At the MACE-MPA-0 (machine-learned potential) level, tetragonal Na5Sr2As3 [I4/mmm, no. 139] shows a Voigt–Reuss–Hill shear modulus of 14.38 GPa, a VRH Young's modulus of 36.39 GPa, a C11 of 45.29 GPa, a C12 of 19.02 GPa, a C13 of 16.60 GPa and a C33 of 38.97 GPa.